DFT results

Task: estimate the HSE06 result for antisite nitrogen on the gallium sublattice in wurtzite GaN (charge -2, spin 1, about C1 symmetry, nucleus: Ga with 4 N at 1.91 to 1.94 Å, 2.72 Å from the atom with the most spin) (remark: the state is in doubt; the ground state is unsure; the isotropic part lacks core polarization).
Answer: principal ⁶⁹Ga hyperfine value (smallest in size) 124 MHz, principal ⁶⁹Ga hyperfine value (middle in size) 127 MHz and principal ⁶⁹Ga hyperfine value (largest in size) 158 MHz

Task: estimate the HSE06 result for a tin-for-gallium substitution next to a nitrogen-for-arsenic substitution in zinc-blende GaAs (charge 0, spin 1/2, about C3v symmetry, nucleus: Ga with 4 As at 2.46 Å, 10.39 Å from the atom with the most spin, mean of 3 alike) (remark: the isotropic part lacks core polarization).
Answer: principal ⁶⁹Ga hyperfine value (smallest in size) 35.7 MHz, principal ⁶⁹Ga hyperfine value (middle in size) 36.1 MHz and principal ⁶⁹Ga hyperfine value (largest in size) 39.6 MHz

Q: What does HSE06 give for a sulfur-for-oxygen substitution next to a lithium-for-gallium substitution in beta-Ga2O3 (charge -1, spin 1/2, on the Ga site with 4 O at a mean 1.84 Å and the O site with 3 Ga at a mean 1.91 Å, about Cs symmetry, nucleus: Ga with 5 O at 1.94 to 2.13 Å and 1 S at 2.30 Å, 2.3 Å from the atom with the most spin, mean of 2 alike) (remark: this charge is never the stable one; the isotropic part lacks core polarization)?
A: The principal ⁶⁹Ga hyperfine value (smallest in size) is -69.4 MHz, the principal ⁶⁹Ga hyperfine value (middle in size) is -69.9 MHz and the principal ⁶⁹Ga hyperfine value (largest in size) is -73.5 MHz.

Q: What does HSE06 give for the gallium vacancy next to a nitrogen-for-phosphorus substitution in zinc-blende GaP in F-43m (charge -2, spin 1/2, about C1 symmetry, nucleus: Ga with 4 P at 2.34 to 2.38 Å, 2.34 Å from the atom with the most spin) (remark: the isotropic part lacks core polarization)?
A: The principal ⁶⁹Ga hyperfine value (smallest in size) is -38.9 MHz, the principal ⁶⁹Ga hyperfine value (middle in size) is -42.5 MHz and the principal ⁶⁹Ga hyperfine value (largest in size) is -44.7 MHz.